Computed values

We ran r2SCAN with HSE06 band edges on H in an interstitial position in perovskite YScO3 (remark: further charges may be stable) and found that its transition level (+1/-1) above Ev is 4.03 eV and its transition level (+1/-1) below Ec is 2.30 eV. We ran r2SCAN with HSE06 band edges on a vacancy on the P sublattice in SrP3 (C2/m, No. 12) (Wyck. 4i, x/a = 0.33, y/b = 0, z/c = 0.34) (remark: further charges may be stable) and found that its donor level (+1/0) above Ev is 0.94 eV and its donor level (+1/0) below Ec is 0.03 eV. When Fe substituting for Ta in weberite-type Y3TaO7 (C2221, No. 20) is calculated with HSE06, the triple acceptor level (-2/-3) above Ev is 3.70 eV and the triple acceptor level (-2/-3) below Ec is 1.44 eV. We ran r2SCAN with HSE06 band edges on Mg substituting for Pr in Pr2O2Te (I4/mmm, No. 139) (remark: further charges may be stable; 4f levels left out) and found that its acceptor level (0/-1) above Ev is 0.19 eV and its acceptor level (0/-1) below Ec is 2.17 eV.